First-principles data

Formula, Case, Theory, Remark, out-of-plane E-field in the film (negative if depolarizing) [MV/cm]
(0001)-oriented wurtzite ZnO between short-circuited (110)-oriented NiAl electrodes, "t_FE = 8 cation layers, NiAl (CsCl type) strained to match the FE, single domain, abrupt metal/FE interfaces", PBEsol on r²SCAN+rVV10 geometries, "not checked against measurements; carriers spilled into the film in r2SCAN+rVV10, so barriers and fields reflect a pinned band edge, not the interface", 4.9